Computed values

TaSi2 (space group P6222), Cd migration by the vacancy mechanism, on Si's site, paired with a vacancy of Si, rich limits set by the pure elements or spontaneous vacancies, ignoring other compounds
functional: RPBE on r2SCAN geometries
remark: the same calculation in r2SCAN missed its lab check; diffusion in real samples may be far faster
activation energy of diffusion with equilibrium vacancies (Ta-rich): 1.94 eV
activation energy of diffusion with equilibrium vacancies (Si-rich): 2.61 eV

reactant complex of the gas-phase abstraction Si(CH3)3(N(CH3)2) + O → Si(CH3)3(N(CH2)(CH3)) + OH, triplet electronic state
functional: PW6B95-D3(BJ)//ωB97X-D3(BJ)
remark: not checked against measurements
enthalpy at 298 K relative to the separated reactants: -40.6 kJ/mol

amorphous In-Ga-Zn-O (In:Ga:Zn = 4:1:1), O atom (neighbours In at 2.03 Å (which has 5 O), In at 2.12 Å (5 O), In at 2.16 Å (5 O); 2.71 Å from the defect) at an O vacancy holding one H (charge +1; as H on metal; the missing O was bonded to 3 In; nearest metals In at 2.1 Å, In at 2.3 Å, In at 2.5 Å, In at 3.1 Å and In at 3.2 Å)
functional: r²SCAN
remark: such values missed their lab check; a learned potential made the glass
quadrupole coupling C_Q of ¹⁷O: 5.28 MHz
field-gradient asymmetry η: 0.42

RuO₄ on clean Pt(111), 0.94 intact molecules per nm²
functional: vdW-DF2
remark: the same calculation in r2SCAN+rVV10 missed its lab check
adsorption energy (negative if bound): -1.59 eV

Co(Me-amd)2/O₂ thermal ALD of Co on Co(0001), doses: 10 Pa for 2 s then 100 Pa for 10 s, with 5 s purges, Me-amd: N,N'-dimethylacetamidinate
functional: a mean-field microkinetic model on optB88-vdW//rev-vdW-DF2 (worse than guessing on published processes)
remark: this model missed its lab check; the growth of metal is probably false, as such processes give oxides; the model has no sink for the precursor's carbon, so any that stays limits growth; saturation is unsure, as dense layers rebuild the surface; self-limited growth
net Co growth per cycle (400 °C): 4.7 atoms/nm²

a-GaZnO (Ga:Zn = 1:5), Zn atom (bonded to 4 O; 2.48 Å from the defect) at an O vacancy holding two H (charge +2; as one H on metal and a hydroxyl; the missing O was bonded to 1 Ga and 3 Zn; nearest metals Ga at 1.8 Å, Zn at 1.9 Å, Zn at 2.5 Å, Ga at 3.2 Å and Zn at 3.2 Å)
functional: HSE06 on r2SCAN geometries
remark: such values missed their lab check; a learned potential made the glass
quadrupole coupling C_Q of ⁶⁷Zn: -27.6 MHz

the gas-phase addition RuOF4 + HI → Ru(OH)F4I
functional: PW6B95-D3(BJ)//ωB97X-D3(BJ)
remark: not checked against measurements; spin-contaminated
reaction enthalpy at 298 K: -60.7 kJ/mol

a-InGaO (In:Ga = 1:2), O atom (bonded to 2 In and 1 Ga at 1.88 to 2.16 Å), no defects, quench #5
functional: r²SCAN
remark: such values missed their lab check; a learned potential made the glass
quadrupole coupling C_Q of ¹⁷O: 4.24 MHz
field-gradient asymmetry η: 0.68

tungsten film growth reaction WCl₆(g) + 3 CH₃CH(CH₃)OH(g) → W(s) + 3 CH₃C(CH₃)O(g) + 6 HCl(g)
functional: rev-vdW-DF2
remark: this method missed its lab check, putting depositions too far uphill
electronic reaction energy: 3.47 eV
reaction free energy with each gas at 1 bar (200 °C): -0.93 eV
reaction free energy with each gas at 1 bar (300 °C): -1.69 eV
reaction free energy with each gas at 1 bar (400 °C): -2.45 eV

Co at the coincidence interface of Rh(111) with N-terminated WC-type TaN(0001), one solute atom per 1.00 nm², matched at 16:13 surface cells, rotated by 13.9°, TaN strained by 1.5% and 1.5%
functional: r²SCAN
remark: not checked against measurements; an idealized interface, with no sites tried inside the TaN; the host has moments that may be an artifact; the fracture surfaces are metastable
free-surface segregation energy from a substitutional site in bulk Rh (negative if bound) (solute on the Rh fracture surface): -0.23 eV

reactant complex of the gas-phase protolysis Cu(acac)2 + H2O2 → Cu(acac)(OOH) + Hacac, doublet; Hacac: acetylacetone (enol), acac: acetylacetonate
functional: ωB97X-D3(BJ)
Cu-O distance (bond that the reaction breaks): 1.92 Å
Cu-O Mayer bond order (bond that the reaction breaks): 1.11
H-O distance (bond that the reaction breaks): 0.98 Å
H-O Mayer bond order (bond that the reaction breaks): 0.96
Cu-O distance (bond that the reaction forms): 3.97 Å
Cu-O Mayer bond order (bond that the reaction forms): 0.00

alpha-quartz SiO2 (space group P3221), N on O's site next to S on O's site, charge 0, spin 1/2, about C1 symmetry, nucleus: N with 2 Si at 1.68 to 1.69 Å, part of the defect and with the most spin
functional: r2SCAN on HSE06 geometries
remark: in a test radical the isotropic part was over 25% off the all-electron value
isotropic ¹⁴N hyperfine coupling a: 43.1 MHz
axial ¹⁴N hyperfine coupling b (A∥ = a + 2b): 35.3 MHz

wurtzite GaN, Li incorporated on the Ga sublattice adjacent to In incorporated on the Ga sublattice, charge 0, spin 1, about C1 symmetry, nucleus: Ga with 4 N at 1.91 to 1.96 Å, 1.96 Å from the atom with the most spin
functional: HSE
remark: the isotropic part lacks core polarization
principal ⁶⁹Ga hyperfine value (smallest in size): -45.1 MHz
principal ⁶⁹Ga hyperfine value (middle in size): -48.0 MHz
principal ⁶⁹Ga hyperfine value (largest in size): -49.1 MHz

ZB GaAs, interstitial Li adjacent to Zn incorporated on the Ga sublattice, charge 0, C2v symmetry, local vibrational mode: the 3rd highest of 3
functional: RPBE at r2SCAN's lattice
harmonic wavenumber (64-site cell, one k-point): 350 cm-1

otherwise clean (110)-oriented InAs surface, reaction H* + H* → H2(g) (recombinative desorption) at two top atoms that face each other across a trough (In-H and As-H), 1.57 nm² surface cell
functional: r2SCAN+rVV10
H-H distance at the transition state (a bond that the reaction forms): 1.30 Å
In-H distance at the transition state (a bond that the reaction breaks): 1.91 Å
As-H distance at the transition state (a bond that the reaction breaks): 1.69 Å
lower bound on the transition state's imaginary frequency: 1039 cm-1

Rh(acac)(CO)₂* on Rh(211) with 4.5 Si per nm² preadsorbed, 1.78 nm² cell, acac: acetylacetonate
functional: rev-vdW-DF2
net Bader charge on the adsorbate: -1.47 e
work function change on adsorption: -0.20 eV
highest harmonic wavenumber of the adsorbate: 3039 cm-1